Simulation summary

* OH adsorbed on hydroxylated β-Ga2O3(010), with 5.8 terminal OH and 5.8 bridging OH per nm², 0.73 intact molecules per nm²: r2SCAN+rVV10 closest bonding distance of adsorbate O to surface Ga 1.98 Å, closest H···O hydrogen-bonding contact from adsorbate O-H to the acceptor O 2.02 Å, largest change in O-H bond length on adsorption 0.008 Å